Calculated properties

Ti4MoCAs4 in P3m1
functional: PET-OMat-S (machine-learned potential)
lowest zone-center optical phonon frequency (negative if imaginary): 61.35 cm⁻¹